DFT results

fluorite ceria, substitutional N on the O site (N_O), 25% N / LDA+SOC / net spin magnetic moment per cell 0.994 μ_B / largest local magnetic moment (spin contribution) 0.586 μ_B
wurtzite ZnO [P63mc], (10-10) surface, 8.5 Å film / LDA (remark: doubtful: it includes the strain energy of another functional's geometry) / surface energy 1.04 J/m²
trigonal InGa3Se3S [#156] / PBE+D3(BJ) / length of lattice vector a 3.798 Å / lattice constant c 16.02 Å
trigonal indium gallium aluminum arsenide (InGaAlAs3) [#156] / PET-OMAD-S (machine-learned potential) / bulk modulus 60 GPa
Li2BrCl [P4/mmm] / MACE-MPA-0 (machine-learned potential) / LiBr–LiCl mixing energy (Fm-3m endmembers as reference) 12.80 meV atom⁻¹
hexagonal intermetallic LuAl3 [#194] / MACE-MPA-0 (machine-learned potential) / E_form -0.40 eV atom⁻¹
orthorhombic Cd3F2BrCl3 [#42] / PBEsol+D3(BJ) / E_form -1.34 eV atom⁻¹
monoclinic Cd3SSeTe [#8], (010) surface, 6.6 Å film / PBE / surface energy 0.27 J/m²